Calculated properties

## hydroxylated α-cristobalite SiO2(101) (single silanols, 4.9 OH/nm²), band of the Si-O stretch of OH bonded to Si (mixed with the bend of OH bonded to Si; motion of the slab's own bonds; 6 modes per cell) at the reacting site before the step O-H* + SiMe2(NMe2)2 → O-SiMe2(NMe2)* + HNMe2, cell area 1.6 nm²
rev-vdW-DF2 results
bond length averaged over the stretching bonds: 1.645 Å